DFT results

TaAu (Cmme), at 5 GPa
functional: DFT-PBEsol
minimum optical phonon frequency ω_min at the Γ point (imaginary modes negative): 50.48 cm^-1

K2NiF4-type dicalcium silicate
functional: r2SCAN+D4
minimum optical phonon frequency ω_min at the Γ point (imaginary modes negative): 204.5 cm^-1
average high-frequency dielectric constant: 3.499
long-wavelength index of refraction (isotropic average): 1.871
birefringence (n_e − n_o): 0.006
observed: Ca2SiO4 (β (larnite), P21/c): refractive index 1.715 (at 589 nm); Ca2SiO4 (β, P21/c): size of the birefringence 0.016

zinc-blende CdSe (F-43m), +3% uniaxial strain along [110], other dimensions held
functional: optB86b-vdW
minimum optical phonon frequency ω_min at the Γ point (imaginary modes negative): 153.5 cm^-1

BaAs2O4 (R-3m, rhombohedral)
functional: rVV10
remark: doubtful: two programs disagree under rVV10
minimum optical phonon frequency ω_min at the Γ point (imaginary modes negative): -74.01 cm^-1

orthorhombic cesium lead bromide (Pnma, orthorhombic), -2.4% uniaxial strain along [100]
functional: DFT (r2SCAN)
minimum optical phonon frequency ω_min at the Γ point (imaginary modes negative): 19.63 cm^-1
average high-frequency dielectric constant: 3.665
long-wavelength index of refraction (isotropic average): 1.914

Mg3Cd3Zn2O8 (P4mm)
functional: DFT-PBEsol
minimum optical phonon frequency ω_min at the Γ point (imaginary modes negative): 50.85 cm^-1

PbMgCs2Se4 (I-42m, tetragonal), on the lattice of Cs2MgPbTe4
functional: LDA+SOC
minimum optical phonon frequency ω_min at the Γ point (imaginary modes negative): 25.75 cm^-1

YCaB2O6 (R-3, rhombohedral)
functional: DFT-PBEsol
minimum optical phonon frequency ω_min at the Γ point (imaginary modes negative): 126.1 cm^-1